Calculations on the band of the O-H stretch of hydrogen-bonded OH bonded to Si (one mode per cell) at the reacting site after the step Zr-O-H* + HfCl4 → Zr-O-HfCl3* + HCl (earlier: ZrCl4 binds at O-H and loses Cl as HCl, then H2O replaces the grafted group's Cl with OH, releasing HCl (three times)) on α-cristobalite SiO₂(101) surface with 4.9 single silanol groups per nm² (1.6 nm² cell) with rev-vdW-DF2 (remark: not checked against measurements; the product may have lower forms) yield a per-cell infrared absorption intensity for light polarized normal to the surface of 140 km/mol.

With GGA-PBEsol, we obtain for the band of the Ge-Si stretch of SiH3 bonded to Ge (one mode per cell) at the reacting site after the step SiH4(g) → SiH3* + H* (at two bonded surface atoms (bare Ge and bare Ge)) on otherwise H-covered Si(110) (1.3 nm² cell) (remark: not checked against measurements; the product may have lower forms; rough, from few k-points) a sum of the two in-plane components of the infrared intensity per cell of 0.3 km/mol.